Calculated properties

alpha-SeSn (Pnma); DFT (LDA); effective mass of electrons 0.13 m0
IrO$_4$Ti (Cmmm); r²SCAN+SOC; average DOS within approximately ±0.4 eV of the Fermi level 0.350 states/eV per atom
ordered Si$_{0.5}$Ge$_{0.5}$ (R$\bar{3}$m), Sb-on-Ge substitution, substitution level 1/14; MACE-MPA-0 (machine-learned potential); substitution energy 0.56 eV
O$_3$PbS (P2$_1$/m); DFT-PBEsol; minimum interatomic distance 1.543 Å
O$_2$Ti (P6$_2$22), (10$\bar{1}$1) surface plane, 3.9 Å thin film; DFT-PBE; E$_{vac}$ − E$_{CBM}$ 4.79 eV [experimental value: O2Ti (phase not stated): electron affinity 4 eV]
ordered Sn$_{0.1}$Ge$_{0.9}$ (R3m), Al-on-Sn substitution, substitution level 1/4; GFN1-xTB (tight binding); average DOS within approximately ±0.4 eV of the Fermi level 0.114 states/eV per atom
Mo$_3$S$_8$Ta (P$\bar{6}$m2), P-on-S substitution (site 4 of 4), substitution level 1/24; DFT-PBE (remark: doubtful: it includes the strain energy of another functional's geometry); substitution energy 1.67 eV
CdPb$_2$S$_2$Se (P3m1), Ga-on-Cd substitution, substitution level 1/4; DFT-PBE; calculated highest occupied to lowest unoccupied eigenvalue gap 0.000 eV
WN (P63mc), (10-10) surface, 7.5 Å film; SevenNet-0 (machine-learned potential); specific surface energy 1.22 J/m²
Ti (Fm-3m), (001) surface, 6.1 Å film; DFT-PBEsol; average DOS within approximately ±0.2 eV of the Fermi level 2.249 states/eV per atom
Ba$_3$N (P6$_3$/mcm), Sr-on-Ba substitution, substitution level 1/18; DFT-PBEsol; substitution energy -0.03 eV
AlTi (P$\bar{6}$m2); PET-OMat-S (machine-learned potential); average volume per atom 16.6 Å^3/atom
Pb3SnO4 (P4mm), Sb substituting for Sn, 1 in 4; rev-vdW-DF2; lattice parameter a 3.971 Å; c lattice constant 9.833 Å; mean dopant-site bond length (CN = 4) 2.123 Å; per-atom volume change ΔV/V$_0$ -2.376 %
CCsNS (Pnma), (100) surface plane, 4.1 Å thin film; HSE06@PBE; calculated direct band gap 5.180 eV
Hf2N2S (P63/mmc); DFT-PBE; incompressibility 171 GPa
AlAsInP (Pmn2$_1$); MACE-MPA-0 (machine-learned potential); ΔH$_f$ -0.38 eV per atom
SnPtSe4 (C2/m), sheet, 1 layer; rSCAN; valence band maximum below the vacuum level 5.81 eV
InAl2As3 (P3m1), (11-20) surface, 4.1 Å film; DFT-PBEsol; calculated bandgap 1.75 eV
Ni$_2$Sc (Fd$\bar{3}$m), Cu-on-Ni substitution, 25% Cu doping; revTPSS; average DOS within approximately ±0.4 eV of the Fermi level 0.644 states/eV per atom
AsTa, (100)-oriented slab, thickness ≈ 9 Å, P substituted for the outermost As; DFT-PBE; work function φ 4.68 eV
AlAs$_2$GaIn$_2$Sb$_2$ (Pmm2); DFT-PBEsol; average volume per atom 28.5 Å^3/atom
CsCl-type CsI (Pm$\bar{3}$m), (110) surface plane, 6.4 Å thin film; PET-OMat-S (machine-learned potential); specific surface energy 0.09 J/m²
Mg2Sn2SiGeO10 (Cm); DFT-r2SCAN; average distance d$_{avg}$ from Ge to the 6 nearest atoms 1.941 Å; average distance d$_{avg}$ from Si to the 6 nearest atoms 1.852 Å
hexagonal close-packed Ni, (0001) surface plane, 6.1 Å thin film; DFT (LDA); net spin moment 0.59 μB per atom